DFT results

## reaction Ru(Me-amd)2(CO)2* → Ru(Me-amd)2(CO)* + CO* on Ru/Si-terminated CsCl-type RuSi(110), Me-amd: N,N'-dimethylacetamidinate
rev-vdW-DF2 results
remark: this method puts whole depositions too far uphill
energy of reaction with all species adsorbed separately: -2.85 eV

## Si0.5Ge0.5(100)-(2×1), with one Cl on each dimer atom, etch step (*Si)SiCl3 + HCl(g) → *SiH + SiCl4(g) (HCl breaking the last Si-Si back bond; once the site has reacted with 2 Cl2), 1.22 nm² cell
r2SCAN+rVV10 results
remark: includes the strain of a crowded layer; one random arrangement of the alloy
ΔZPE of adsorption before reaction: 0.03 eV

## polar orthorhombic HfO₂ with Ce substituting for 6.25% of the cations, (111) film, +1% biaxial strain, Hf₃₀Ce₂O₆₄ SQS cell, homogeneous polarization switching via the tetragonal phase
HSE06 on r2SCAN+rVV10 geometries results
remark: not checked against measurements
ferroelectric switching barrier: 65.2 meV per formula unit

## pristine AlN(101̄0), ordered monolayer of the thiol C8H18S (R-SH → RS* + H*, R = octyl, H* on a surface anion), 2-molecule cell, 2.59 molecules/nm²
rev-vdW-DF2 results
remark: not checked against measurements
ΔE_rxn per molecule (vs uncoated surface + gas, negative if favourable): -3.59 eV
ΔE_rxn per unit area (vs uncoated surface + gas, negative if exothermic): -9.3 eV/nm²